{"compound": "orthorhombic ZrScAgS₄", "space_group": "Imma", "method": "r2SCAN meta-GGA", "electron Frohlich coupling": 0.982, "electron polaron binding [meV]": 36, "electron polaron mass [m_e]": 0.47, "hole Frohlich coupling": 1.16, "hole polaron binding [meV]": 43, "hole polaron mass [m_e]": 0.63}
{"compound": "Fe(PO4)F", "space_group": "C2/c", "method": "r2SCAN+U", "remark": "may be too low, without LO-TO splitting", "highest phonon frequency [cm-1]": 1040}
{"compound": "monoclinic Na₂CdS₂O₈", "space_group": "C2/c", "system": "holes", "method": "r2SCAN with spin–orbit coupling", "highest power factor over relaxation time (300 K) [×10¹⁰ W/(m K² s)]": 11, "highest power factor over relaxation time (600 K) [×10¹⁰ W/(m K² s)]": 15, "highest power factor over relaxation time (900 K) [×10¹⁰ W/(m K² s)]": 14}
{"compound": "CaSn5Te6", "space_group": "C2/m", "system": "holes", "method": "HSE06 with spin–orbit coupling", "Seebeck coefficient at 300 K (doping 1e+18 per cm³) [μV/K]": 257, "Seebeck coefficient at 300 K (doping 1e+19 per cm³) [μV/K]": 153, "Seebeck coefficient at 300 K (doping 1e+20 per cm³) [μV/K]": 95, "Seebeck coefficient at 300 K (doping 1e+21 per cm³) [μV/K]": 38}